compound; symmetry; functional; result
LiGeS; P-3m1, no. 164; r²SCAN; atomic volume 20 Å^3/atom
MgRh2B; Pmma, no. 51; r²SCAN; "Bader volume averaged over Mg sites 5.6 Å3; Bader volume averaged over Rh sites 19.5 Å3; Bader volume averaged over B sites 7.2 Å3"
Zr3PtO; Cmcm, no. 63; r²SCAN; "nearest-neighbour Zr–O distance 2.30 Å; nearest-neighbour Zr–Pt distance 2.76 Å"
MgCoZn2; I4/mmm, no. 139; r2SCAN + SOC; "orbital moment per Co atom (M ∥ c) 0.063 μB; μ_orb of Co (spins ∥ b) 0.064 μB"
ScWN3; R3c; r²SCAN; "mean atoms-in-molecules (AIM) charge on Sc 2.00 e; mean atoms-in-molecules (AIM) charge on W 2.62 e; mean atoms-in-molecules (AIM) charge on N -1.54 e"
CrFe4Rh5; P4/mmm, no. 123; r²SCAN; "CIELAB lightness 82; CIE 1976 a* coordinate -1; CIELAB b* 0.00; C* (CIELAB color) 1"
Ti5Co6Pd; Cmmm, no. 65; r²SCAN; "G 78.6 GPa; Young's modulus E 204 GPa; Poisson's ratio 0.30; density 7.38 g cm⁻³; B 168 GPa; universal anisotropy index A^U 0.38"
PuNi3-type YIr3; -; r²SCAN; density 15.7 g cm⁻³
V11Ge8; Pnma; r²SCAN; B0 129 GPa
EuCo9Si2; I41/amd, no. 141; r²SCAN; ΔEf -0.1 eV per atom
ScFe2Si2; Pbcm; r²SCAN; "Bader volume averaged over Sc sites 9.9 Å3; Bader volume averaged over Fe sites 13.0 Å3; Bader volume averaged over Si sites 15.0 Å3"
Li5Mn5O12; C2/m; r2SCAN+U; energy separation to the next valence band of the same spin 0.06 eV